Computed values

HSE06 gives a V_Si(H)_2 complex in the near-interface region of Si₄O₅N₂ on Si(001) (z = 3.4 Å into Si, with z = 0 at interface 1) (remark: one site in one model; a nearby site is lower; a lower state of another sort isn't counted; a broken-symmetry spin state; not checked against measurements) a binding energy (positive if bound) relative to 2 separate atoms of interstitial H 5.5 Å into the Si (Fermi level at mid-gap of Si) of 4.51 eV.